Simulation summary

compound & system & functional & atoms-in-molecules (AIM) charge of the reacting Mo atom at the transition state [e] & atoms-in-molecules (AIM) charge of the reacting O atom at the transition state [e] & atoms-in-molecules (AIM) charge of the reacting Hf atom at the transition state [e] & atoms-in-molecules (AIM) charge of the reacting Cl atom at the transition state [e] \\
\hline
(110)-oriented Mo with a (2×1) superstructure of O in threefold hollows (one O per two surface Mo atoms) & reaction HfCl4 → HfCl3* + Cl* at a full inhibitor layer of aniline (bound by aniline → C6H6N* + ½ H2; 3.9 per nm²), less one molecule per cell,, cell footprint 1.82 nm² & r2SCAN+rVV10 & 0.38 & -1.24 & 2.51 & -0.62 \\